[LAK on r2SCAN geometries] a-InGaZnO4, Zn atom (bonded to 4 O; 3.61 Å from the defect) at an O vacancy (charge 0; the missing O was bonded to 3 In and 1 Zn; nearest metals In at 1.3 Å, In at 2.1 Å, Zn at 2.2 Å, In at 2.9 Å and Ga at 3.0 Å) (remark: such values missed their lab check; a learned potential made the glass; the sign means little, as η is near 1): ⁶⁷Zn NMR quadrupolar coupling parameter C_Q = -11.7 MHz
[HSE06 on r2SCAN geometries] gallium zinc oxide (amorphous, 1 Ga per 1 Zn), O atom (bonded to 2 Ga and 2 Zn; to 2 Ga and 1 Zn without the defect; 2.60 Å from the defect) at interstitial H (charge -1; as H on metal; nearest metals Zn at 1.6 Å, Zn at 1.9 Å, Ga at 2.2 Å, Ga at 3.0 Å and Ga at 3.1 Å) (remark: such values missed their lab check; a learned potential made the glass; usually not the lowest form at this charge): NQCC C_Q for ¹⁷O = 3.01 MHz
[r2SCAN+rVV10] monoclinic (P21/c) ZrO2 with Y on 6.25% of the cation sites and Nb on 6.25% of the cation sites, clamped to the polar phase's (001) plane at 0% biaxial strain, in its own lowest orientation, one quasi-random Zr28Y2Nb2O64 cell (remark: not checked against measurements): calculated bandgap (counting any defect levels) = 3.62 eV
[r2SCAN with HSE06 band edges] GaN, B_i center, best-case growth conditions for incorporation, μ_B = -1.45 eV with the elemental standard state as zero (remark: a lower state may be missing; an unsure finite-size correction; not checked against measurements): energy of formation for net charge +3 with the electron chemical potential at the VBM = -0.10 eV, formation energy with the Fermi level at midgap = 4.72 eV
[HSE06 on r2SCAN+rVV10 geometries] Al on the Hf sublattice at the 180° domain boundary on (010) in polar orthorhombic Hf0.5Zr0.5O2 (Pca2_1, No. 29), tetragonal pattern preserved, polar layers aligned, layered cation ordering alternating along c, charge state -1, defect at (0, 0, 0) in the nonpolar parent cell, one defect per 53 Å² of wall area, wall motion with O remaining inside its cation tetrahedron (remark: not checked against measurements): domain-wall motion barrier without the defect, for the same wall area = 0.145 eV
[RPBE at r2SCAN's lattice] monoclinic ZrO2, N_O–Nb_Zr, defect charge 0, O site with CN = 4, C1 point symmetry: N–Nb bond length at the defect = 1.954 Å
[scalar-relativistic CCSD(T)] isolated neutral Mg–Fe diatomic system, lowest potential curve found, separated-atom asymptote set to zero (remark: not checked against measurements): pair potential V(r) at r = 0.15 Å = 10630.2 eV, pair potential V(r) at r = 0.2 Å = 6056.4 eV, pair potential V(r) at r = 0.25 Å = 3830.7 eV, pair potential V(r) at r = 0.3 Å = 2585.0 eV, pair potential V(r) at r = 0.35 Å = 1741.1 eV, pair potential V(r) at r = 0.4 Å = 1202.3 eV
[PBEsol ΔSCF on r2SCAN+rVV10 geometries] Ir(111), with a quarter layer of O in fcc hollows (2×2), Si atom (in SiH; bonded to H, and to O and 2 Ir of the surface) of reacted SiH2 (split into SiH (on Ir and O) and H (on Ir)), coverage 0.98 per nm² (remark: its lab check passed, but had no case like this; other products may be lower): Fermi-referenced Si 2p3/2 XPS binding energy calibrated to a single measured peak = 99.83 eV
[PBE0-D3(BJ)] gaseous Mo(OiPr)6: dipole moment of the molecule, μ = 0.74 D, energy of the highest occupied molecular orbital = -7.25 eV, calculated HOMO-LUMO energy gap = 4.97 eV, ZPE correction to the electronic energy = 1549.1 kJ mol⁻¹, standard entropy S° at 298 K = 875 J/(mol K), harmonic frequency of the strongest IR band = 608 cm⁻¹
[transition-state theory on r2SCAN+rVV10] bare TiN(100) slab, reaction [C4H7O]* + Mo(NtBu)2(NMe2)2 → NMe2* + [C4H7O]Mo(NtBu)2(NMe2)* (Mo(NtBu)2(NMe2)2 = bis(tert-butylimido)bis(dimethylamido)molybdenum) at a full inhibitor layer of butanal (bound by butanal → C4H7O* + ½ H2; 5.6 per nm²), less one molecule per cell,, cell footprint 1.78 nm², gas pressure set to 10 Pa (remark: not checked against measurements; an unconfirmed saddle; with estimated vibrations): Arrhenius Ea of the reaction from the adsorbed state at 250 °C = 2.01 eV, base-10 logarithm of the Arrhenius A factor for reaction from the adsorbed precursor state in s⁻¹ at 250 °C = 8.6, log10(k/s⁻¹) from the adsorbed state at 250 °C = -10.8, log10 of the reaction probability per surface collision at 250 °C = -23.6
[ωB97X-D3(BJ)] gaseous Al(SiCl3)Cl2: electric dipole magnitude = 0.22 D
[transition-state theory on optB88-vdW//r2SCAN+rVV10] a-MoO3 surface (4.1 OH nm⁻²) representing the native oxide of molybdenum, bis(2,4-dimethylpentadienyl)ruthenium adsorbed, cell footprint 1.46 nm², gas pressure set to 10 Pa (remark: not checked against measurements; a structure isn't fully relaxed; includes a surface proton's move; its electronic state is in doubt; one patch of a glass that a learned potential made; with estimated vibrations): log10 of the fractional coverage of physisorbed or chemisorbed intact molecules in equilibrium with the gas at 250 °C, not counting reactions = -0.7
[r2SCAN on r2SCAN+rVV10 geometries] H on the O sublattice at the 180° domain boundary on (100) in polar orthorhombic HfO2 (Pca2_1, No. 29), with the tetragonal pattern reversed and the polar layers in register, charge +1, defect at (0.25, 0.75, 0.25) of the non-polar parent's cell, 3-fold O site, one defect per 51 Å² of wall, wall moving with oxygen crossing the cation plane (remark: not checked against measurements): domain-wall motion barrier without the defect, for the same wall area = 0.090 eV
[LAK ΔSCF on r2SCAN geometries] amorphous InGaZnO_x (In/Ga/Zn molar ratio 2/1/1), In atom (neighbours O at 2.06, 2.14, 2.21 and 2.30 Å; H at 1.78 Å; nearest metal In at 3.14 Å; 1.78 Å from the defect) at an O vacancy holding one H (charge -1; as H on metal; the missing O was bonded to 3 In and 1 Zn; nearest metals In at 2.0 Å, In at 2.1 Å, Zn at 2.3 Å, In at 2.5 Å and Zn at 3.3 Å) (remark: not checked against measurements; a learned potential made the glass; it may ionize in a larger cell; metals trap two of the electrons, and in HSE06 such forms are almost never as stable as charge +1; includes a lasting rearrangement of the glass; without the cell's charged background, about 0.2 eV higher per unit of positive charge): In 3d BE shift vs. mean In BE of the defect-free film = -0.06 eV
[r2SCAN+rVV10] bare MgO(100), Zr atom (bonded to 4 N, and to O of the surface) of intact adsorbed Zr(NEtMe)4, coverage 0.71 per nm²: d_min(Zr–N) = 2.12 Å, length of the longest zirconium–nitrogen bond = 2.18 Å, Zr(adsorbate)-O(surface) bond distance = 2.28 Å, vertical distance above the highest heavy atom of the adsorbate-free surface = 2.6 Å
[ωB97M-V/SMD//B3LYP-D4 with no outer waters] aqueous-phase cathodic half-reaction [WO2(OH)(H2O)3]⁺ + H⁺ + e⁻ → [WO(OH)2(H2O)3]⁺ (remark: this method missed its lab check; the method's mean absolute error on like measurements is 0.49 V): standard electrode potential vs SHE = -0.21 V
[HSE06 hybrid DFT] c-BN, Zr_B center, charge state +1 (remark: from a small supercell, whose images affect the defect strongly): on-site IFC of Zr (isotropic) = 42.0 eV/Å²
[PBEsol on r2SCAN+rVV10 geometries] N-site O impurity paired with one Al vacancy at the (10-10) wall between 180° domains in wurtzite AlN, zigzag IDB* wall, defect with q = -2 at (0.333, 0.667, 0) + (-0.333, 0.333, 0) (non-polar parent cell, fractional), A_wall = 93 Å² per defect, flat-wall switching path (remark: not checked against measurements): domain-wall motion barrier without the defect, for the same wall area = 2.868 eV
[r2SCAN meta-GGA] F_O defect in a-In-Ga-Zn-O with a cation ratio of In:Ga:Zn = 1:1:2, on a threefold O site with Ga (1.80, 1.88 Å) and Zn (1.96 Å) neighbors in the defect-free host, Fermi energy at the conduction band edge, with respect to ½F2 and ½O2 (remark: a learned potential made the glass; not checked against measurements; one site in one model): energy required to form the defect in charge state +1 = -0.31 eV
[B2GP-PLYP-D3(BJ)//ωB97X-D3(BJ)] gas-phase electron-impact dissociative ionization e + RuHCl3 → RuCl3⁺ + H + 2e (remark: not checked against measurements; a ground state's spin is unsure): minimum energy thermochemically required for the reaction at 0 K = 11.71 eV
[rev-vdW-DF2//r2SCAN+rVV10] bare C54-TiSi2(001) slab, reaction [C6H6N]* + MoO2Cl2 → Cl* + [C6H6N]MoO2Cl* at a full inhibitor layer of aniline (bound by aniline → C6H6N* + H*; 4.5 per nm²), surface cell area 1.57 nm² (remark: not checked against measurements; the slab has a lower form): reaction energy from the separated reactants to the adsorbed products = -1.45 eV, energy of the separated products relative to the separated reactants = 1.27 eV
[RPBE//rev-vdW-DF2] AlH3(N(CH3)3) adsorbed on Al/Ni-terminated NiAl(110) precovered with 22.4 Ni per nm², 0.94 nm² cell (remark: the same calculation in rev-vdW-DF2 missed its lab check on clean surfaces; a bond is so stretched that an adsorbate may be little more than its pieces; an adsorbed state may be short-lived; it may split as it lands): adsorption energy E_ads (negative = bound) = -1.99 eV, ΔΔE_ads vs. clean surface (positive = weaker binding) = -0.93 eV
[transition-state theory on r2SCAN-D4//PBE0-D3(BJ)] gas-phase reaction AlH2(SH) → AlH + H2S (remark: not checked against measurements): log10(k∞/s⁻¹) at 200 °C = -15.3, log10(k∞/s⁻¹) at 300 °C = -10.2, log10(k∞/s⁻¹) at 400 °C = -6.6
[rev-vdW-DF2] Al substituting for one Ni atom at a depth of 3.3 Å in Ni/Si-terminated NiSi(010), cell edges b₀ < a₀ < c₀: z(Al) − z(top atoms of clean surface) = -3.22 Å, Al displacement from the ideal lattice site = 0.15 Å, shortest Al–Si distance = 2.44 Å, shortest Al–Ni distance = 2.55 Å, net charge on aluminum (Bader partitioning) = 1.85 e, maximum displacement of the host atoms = 0.27 Å
[ωB97M-V//PBE0-D3(BJ)] gas-phase reaction W(CO)5(PF3) → W(CO)4(PF3) + CO (remark: this method missed its lab check): bond dissociation enthalpy (BDE) at 298 K = 187.6 kJ mol⁻¹, free energy change ΔG for the reaction at 298 K, 1 bar = 145 kJ mol⁻¹, free energy change ΔG for the reaction at 500 K, 1 bar = 115 kJ mol⁻¹, free energy change ΔG for the reaction at 700 K, 1 bar = 85 kJ mol⁻¹
[LC-ωPBE-D3(BJ)/SMD//B3LYP-D4 with no outer waters] the aqueous conversion of [InF3(OH)(H2O)2]⁻ (octahedral, singlet) to [InF3(OH)]⁻ (tetrahedral, singlet), balanced by liquid water (remark: not checked against measurements): ΔG° at 25 °C = -3.3 kJ mol⁻¹
[harmonic transition-state theory on optB88-vdW//rev-vdW-DF2] dissociation of SiFI3* into SiFI2* and I* on Si-terminated hexagonal MoSi2(10-11) (remark: the same calculation in rev-vdW-DF2 missed its lab check on barriers; an adsorbate has partly split; the surface itself rearranges): log10 of the backward rate constant in site⁻¹ s⁻¹ at 300 °C and unit coverages = -4.4
[rev-vdW-DF2//r2SCAN+rVV10] amorphous Si3N4 film surface with NH2 and NH site densities of 4.3 and 4.3 nm⁻², respectively, reaction CHO2* + H* → HCOOH at a full inhibitor layer of HCOOH (bound by HCOOH + NH2* → CHO2* + NH3; 4.3 per nm²), surface cell area 1.16 nm² (remark: r2SCAN+rVV10 missed its lab check on layers' densities and losses; its edge-sharing tetrahedra may be unusually reactive; one patch of a glass that a learned potential made; the slab has a lower form): reaction energy ΔE, products fully separated = 4.42 eV
[r2SCAN meta-GGA] Al vacancy on Al-terminated D513 Cu2Al3(0001), bulk-truncated surface (remark: not checked against measurements; another, rearranged cut of this plane is lower; this ideal face wouldn't be stable in equilibrium): effective formation energy E_f,eff at T = 300 °C, referenced to the stoichiometric bulk = 1.50 eV
[B2GP-PLYP-D3(BJ)//ωB97X-D3(BJ)] gaseous InF(NH2), name: amidofluoroindium (remark: not checked against measurements): ionisation energy (vertical) = 8.80 eV, adiabatic ionization energy = 7.77 eV, E(neutral) − E(anion) with both at the neutral equilibrium geometry = 2.01 eV, adiabatic electron affinity Eea = 2.41 eV, vertical detachment energy of the anion = 2.71 eV
[ωB97X-D3(BJ)] gaseous Ta(allyl)Cl4⁻, doublet, anion of: (allyl)tetrachlorotantalum: minimum center–ligand bond length r(Ta–C) = 2.336 Å, longest centre–ligand distance r_max(Ta–C) = 2.353 Å, minimum center–ligand bond length r(Ta–Cl) = 2.375 Å, longest centre–ligand distance r_max(Ta–Cl) = 2.441 Å, narrowest Cl–Ta–Cl angle = 88 °, largest angle subtended at Ta by two Cl atoms = 176 °
[rev-vdW-DF2] HfSi(110) (Pnma), outer planes as cut: Hf/Si/Si/Hf at depths of 0.0/0.4/0.7/1.2 Å, axes: 6.9 × 3.8 × 5.2 Å (remark: not checked against measurements): work function φ = 3.98 eV